With RPBE, we obtain for P diffusion along the (21-31) twin boundary in hcp Ru (remark: the same calculation in r2SCAN missed its lab check) a segregation energy from the energetically most favorable site in bulk ruthenium (negative if exothermic) of -1.95 eV.